[LAK + Landauer transport] Ti substituting for Si at the (011) twin boundary in C54 TiSi2, 0.88 solute atoms per nm², with a the shortest axis and c the longest (remark: the same calculation in r2SCAN missed its lab check on pure metals' clean boundaries; may not be converged): ΔRA relative to the clean boundary = 0.245 fΩ m², specific resistance = 1.06 fΩ m², electron reflection coefficient R (mean) = 39.5 %, ballistic Landauer conductance per unit area = 0.3724 ×10¹⁵ S/m²
[transition-state theory on ωB97M-V//r2SCAN+rVV10] amorphous Si3N4 with 4.3 NH2 and 4.3 NH per nm², reaction [C7H5O2]* + HfCl4 → Cl* + [C7H5O2]HfCl3 at a full inhibitor layer of benzoic acid (bound by PhCOOH + NH2* → C7H5O2* + NH3; 4.3 per nm²), less one molecule per cell,, 1.16 nm² cell, gas at 10 Pa (remark: not checked against measurements; its edge-sharing tetrahedra may be unusually reactive; one patch of a glass that a learned potential made; the slab has a lower form; with estimated vibrations): log10 of the net turnover frequency in s⁻¹ at 150 °C, neglecting competing reactions = -14.1, log10 of the net turnover frequency in s⁻¹ at 250 °C, neglecting competing reactions = -11.7, log10 of the net turnover frequency in s⁻¹ at 350 °C, neglecting competing reactions = -10.1
[LAK ΔSCF on r2SCAN geometries] amorphous In-Ga-Zn oxide (In:Ga:Zn = 4:1:1), O atom (of a hydroxyl; neighbours In at 2.07 Å (which has 5 O), In at 2.16 Å (6 O); H at 0.999 Å; 1.0 Å from the defect) at interstitial H (charge +1; as a hydroxyl; nearest metals In at 2.7 Å, In at 2.8 Å, In at 2.9 Å, In at 3.0 Å and In at 3.1 Å) (remark: a learned potential made the glass; includes a lasting rearrangement of the glass; without the cell's charged background, about 0.2 eV higher per unit of positive charge): O 1s core-level shift (CLS) from the mean O binding energy in the pristine film = 1.55 eV
[harmonic transition-state theory on optB88-vdW//rev-vdW-DF2] Cl-transfer step from adsorbed AlCl3 to the Cu(111) surface, AlCl3* → AlCl2* + Cl* (remark: the same calculation in rev-vdW-DF2 missed its lab check on barriers): log10(k_1/s⁻¹), forward step, T = 200 °C = 10.0, log10(k_1/s⁻¹), forward step, T = 300 °C = 10.5, log10(k_1/s⁻¹), forward step, T = 400 °C = 10.8, base-10 logarithm of the per-site reverse rate constant in s⁻¹ at 300 °C and unit coverages = 11.9, log10 of the reaction probability per gas-surface collision at 300 °C = 0.0
[r2SCAN-D4//ωB97X-D3(BJ)] gas-phase dissociative electron attachment e⁻ + Nb(NtBu)H → NbH⁻ + NtBu (remark: not checked against measurements; a ground state's spin is unsure): 0 K thermochemical threshold energy = 4.72 eV
[PBE0-D3(BJ)//ωB97X-D3(BJ)] the gas-phase dissociative electron attachment e⁻ + PH2(OSiMe3) → PH2⁻ + OSiMe3 (remark: not checked against measurements): 0 K thermochemical threshold energy = 2.66 eV
[PBEsol ΔSCF on r2SCAN+rVV10 geometries] a-SiO2 with CH3 bonded to surface Si at 4.1 groups/nm², O atom (in C3H6O2; bonded to H and C; donating an H bond to O) of reacted EtCOOH (turned into C4H9O2 (with CH3 from the slab, on Si)), adsorbate coverage of 0.69 per nm² (remark: not checked against measurements; one small patch, and a learned potential made the glass; other products may be lower): core-level O 1s binding-energy shift (relative to O bonded to H and C in gaseous EtCOOH) = -2.12 eV
[PBEsol ΔSCF on r2SCAN+rVV10 geometries] monoclinic HfO2(-111) hydroxylated to 2.3 bridged and 2.3 terminal OH groups/nm², surface Hf atom (bonded to 6 O, and to O of the adsorbate; 1.5 Å below the adsorbate-free surface's top heavy atom; one of 2 alike) beside the adsorbed product of the step O-H* + Hf(OtBu)4 → O-Hf(OtBu)3* + tBuOH, adsorbate coverage of 0.76 per nm² (remark: its lab check passed, but had no case like this; its calibration, in a metal, may not carry over; the product may have lower forms; less sure for a transition metal in a compound): Hf 4f7/2 core ionization energy (relative to the vacuum level of the surface with no adsorbate, calibrated using one experimental peak) = 21.16 eV
[optB88-vdW//rev-vdW-DF2] scission of surface-bound CH3C(C)NH into surface-bound CH3CNH and a carbon adatom on Rh(111) (remark: not checked against measurements): Δ_rE for separately adsorbed species = 0.05 eV
[B2GP-PLYP-D3(BJ)//ωB97X-D3(BJ)] the gas-phase ion-pair formation e⁻ + W(NtBu)2(NMe2) → W(NtBu)(NMe2)⁻ + NtBu⁺ (rearranged) + e⁻ (remark: not checked against measurements; a ground state's spin is unsure): 0 K thermochemical threshold energy = 11.13 eV
[rev-vdW-DF2] Mo(111) with adsorbed HI: ΔE_ZPE,ads = 0.01 eV, q_Bader(ads) = -0.15 e, adsorbate-induced work function change, one adsorbate per 1.2 nm² = -0.27 eV, highest-frequency harmonic mode of the adsorbate = 1471 cm-1
[DFT (r2SCAN)] cubic CoSi2 (Fm-3m), titanium diffusion by exchange with a vacancy, Co-site substitutional–vacancy pair, vacancy also on the Co site: Bader charge on Ti at the saddle point = 1.26 e, local magnetic moment on Ti in the transition state = 0.0 μB, transition-state relaxation volume = 11.8 Å^3, shortest Ti-Si interatomic distance at the saddle point = 2.45 Å, shortest Ti-Co interatomic distance at the saddle point = 2.56 Å
[LAK ΔSCF on r2SCAN geometries] a-InGaZnO (In:Ga:Zn = 2:2:1), Ga atom (with a share of the trapped electrons; neighbours O at 1.90, 1.94 and 1.98 Å; nearest metal In at 2.64 Å; 3.4 Å from the defect) at interstitial H (charge -1; as a hydroxyl; nearest metals Zn at 2.3 Å, Ga at 2.4 Å, Ga at 2.4 Å, In at 2.8 Å and In at 2.9 Å) (remark: not checked against measurements; a learned potential made the glass; it may ionize in a larger cell; metals trap two of the electrons, and in HSE06 such forms are almost never as stable as charge +1; without the cell's charged background, about 0.2 eV higher per unit of positive charge): Ga 2p core-level shift (CLS) from the mean Ga binding energy in the pristine film = -0.55 eV
[PBEsol on r2SCAN+rVV10 geometries] Fe in place of Ti paired with a vacancy of O at the head-to-tail 90° domain wall on (101) in tetragonal PbTiO3, charge +1, defect at (0.5, 0.5, 0.5) and (0.5, 0, 0.5) of the non-polar parent's cell, one defect per 89 Å² of wall (remark: not checked against measurements; the periodic cell distorts the wall's potential step; uncorrected for its images' field, which can attract the wall; a lower bound): E_a for domain-wall motion past the defect (overall, easy direction) = 0.311 eV, overall energy barrier for the domain wall to pass the defect, harder direction = 0.362 eV
[ωB97M-V//PBE0-D3(BJ)] gas-phase reaction Ru(EtCp)Et(CO)2 + H2 → Ru(EtCp)H(CO)2 + C2H6 (remark: not checked against measurements; oxidative addition wasn't searched): Δ‡H (one step, 298 K, from separated reactants) = 200.3 kJ mol⁻¹, single-step activation free energy from separated reactants at 298 K and 1 bar = 232 kJ mol⁻¹, single-step activation free energy from separated reactants at 500 K and 1 bar = 256 kJ mol⁻¹, single-step activation free energy from separated reactants at 700 K and 1 bar = 280 kJ mol⁻¹
[r2SCAN+rVV10//rev-vdW-DF2] RuO4 on the (0001) surface of ruthenium precovered with 9.8 oxygen atoms per nm², surface cell area 1.02 nm² (remark: the same calculation in rev-vdW-DF2 missed its lab check on clean surfaces): energy of adsorption (negative = exothermic) = -3.00 eV
[PBEsol on HSE06 geometries] Si-I, Ru_{i} center, -1 charge state, electron spin 1/2, approximately tetragonal (D_2d) center: total spin population on the Ru atoms = 0.37 electrons, total spin population on the Si atoms = 0.63 electrons
[PBE0-D3(BJ)//ωB97X-D3(BJ)] pre-reaction complex of the gas-phase ligand exchange VOCl3 + AlH3 → VH(O)Cl2 + AlH2Cl, in the singlet electronic state (remark: not checked against measurements): 298 K enthalpy referenced to the isolated reactants = -73.9 kJ mol⁻¹
[transition-state theory with Eckart tunneling on ωB97M-V//ωB97X-D3(BJ)] the gas-phase ligand exchange WCl6 + SiH2Cl2 → WHCl5 + SiHCl3 (remark: not checked against measurements): log₁₀ of the rate coefficient in cm³ molecule⁻¹ s⁻¹ at 100 °C in the high-pressure limit = -27.0, log₁₀ of the rate coefficient in cm³ molecule⁻¹ s⁻¹ at 200 °C in the high-pressure limit = -24.4, log₁₀ of the rate coefficient in cm³ molecule⁻¹ s⁻¹ at 300 °C in the high-pressure limit = -22.7, log₁₀ of the rate coefficient in cm³ molecule⁻¹ s⁻¹ at 400 °C in the high-pressure limit = -21.5
[scalar-relativistic CCSD(T)] an isolated pair of neutral V and Rh atoms, lowest electronic state found, spin-unrestricted (remark: less sure, as one determinant describes the pair poorly; unlike r2SCAN's): net unpaired electron count at an internuclear distance of 0.6 Å = 2
[r2SCAN ΔSCF on HSE06 geometries] m-HfO2(001) on a-SiO2, O atom (bonded to 4 Hf at 2.11 to 2.52 Å; 2.5 Å from the defect's centre; 2.6 Å into the monoclinic HfO2 from the interface) at an O vacancy (charge 0; 1.5 Å into the monoclinic HfO2 from the interface) in a stack (remark: atoms' shifts narrowly missed their lab check; one small model of the interface): O 1s core-level shift relative to the mean binding energy inside the defect-free monoclinic HfO2 = 0.29 eV
[PBEsol on r2SCAN+rVV10 geometries] ferroelectric o-phase (Pca21) Hf0.5Zr0.5O2 (111) layer between two grounded Ru (0001) contacts, t_FE = 6 cation layers, ordered cations, hcp-Ru strained to the FE lattice, abrupt monodomain model, P vs. cubic fluorite, 1/2 extra H per outermost cation at the FE/top electrode interface, P_down state (remark: the same calculation in HSE06 missed its lab check): electron injection barrier at the electrode from which the polarization points away = 1.60 eV, electron barrier height for polarization directed toward the interface = 1.74 eV, hole Schottky barrier height with polarization pointing away from the interface = 2.41 eV, hole Schottky barrier height with polarization pointing toward the interface = 2.27 eV
[PBEsol + Boltzmann transport] SiC-capped RhAl(110) in the CsCl structure, thin cap generated by melt-quench, layer coverage 44 nm⁻², mean over 2 configurations, surface supercell area 100 Å² (remark: the same calculation in r2SCAN missed its lab check on pure metals; a learned potential made the layer; a wider cell would probably scatter more): diffuse scattering fraction 1 - p (0 for specular scattering) = 0.616, direction-averaged (ρ − ρ_bulk)·d per surface of a thick film = 17.07 μΩ cm nm, thickness-normalized surface resistivity contribution, Δρ·t per surface, thick film, [001] current direction = 22.16 μΩ cm nm, thickness-normalized surface resistivity contribution, Δρ·t per surface, thick film, [1-10] current direction = 11.97 μΩ cm nm
[r2SCAN+rVV10] single Cu adatom on Zr-substituted W(110) (Zr in 1/4 of the top layer) (remark: not checked against measurements; the added element's arrangement is assumed): adatom migration barrier for hopping in the most favorable direction = 0.797 eV